First-principles data

Formula; Space group; Case; Theory; Result
Al3Rh3NiPd2Zn3; Imm2; -; optPBE-vdW; electronic density of states near the Fermi level (within about 0.4 eV) 0.403 states/eV per atom
MgVRu2; P4/mmm; -; GGA-PBEsol; "orientation-averaged ρλ product 9.898 10⁻¹⁶ Ω m²; ab-plane ρ × λ 8.180 10⁻¹⁶ Ω m²; out-of-plane (c-axis) ρλ product 17.07 10⁻¹⁶ Ω m²; ν_VRH 0.297; longitudinal acoustic velocity (polycrystalline average) 5.932 km/s; shear sound speed (polycrystalline) 3.189 km/s"
NbRuIrCo; Pmmm; -; HSE; "electronic density of states near the Fermi level (within about 0.2 eV) 0.465 states/eV per atom; avg. Fermi velocity v_F 5.935 10⁵ m/s; polycrystalline shear modulus in the Voigt-Reuss-Hill approximation 177.8 GPa; isotropic Young's modulus in the Voigt–Reuss–Hill (VRH) scheme 446.7 GPa; ν_VRH 0.256; longitudinal acoustic velocity (polycrystalline average) 6.304 km/s"
BaAu2SiTe3Se; P1; -0.8% uniaxial strain along [100]; r2SCAN+SOC; calculated band gap 0.98 eV
LaTeF; P-6m2; -; r²SCAN; calculated smallest direct gap 1.061 eV
WMo2C3; Amm2; -; GGA-PBEsol; volume per atom 10.2 Å^3/atom
MnSi4; Im-3m; on the lattice of MnGe4; GGA-PBEsol; "electronic density of states near the Fermi level (within about 0.2 eV) 0.675 states/eV per atom; spin polarisation of the electronic states near the Fermi level 11.62 %; maximum spin magnetic moment on a single atom 2.108 μB"
Ba2AgCu; P4/mmm; -; PET-MAD-S 1.6 (machine-learned potential); formation energy per atom -0.08 eV atom⁻¹
ordered Zr0.25Hf0.75C; Pmmm; -; GGA-PBEsol; volume per atom 12.3 Å^3/atom
Ca2Mg3Pd2; C2/m; -; PET-OMat-S (machine-learned potential); volume per atom 23.2 Å^3/atom
Sn2Ge7Si3; P3m1; +3% shear strain between [1-100] and [11-20]; GFN1-xTB (tight binding); frequency of the lowest Γ-point optical mode (negative values denote imaginary frequencies) 24.23 cm^-1
Sc6N3S2O; C2/m; -; GGA-PBEsol; volume per atom 13.0 Å^3/atom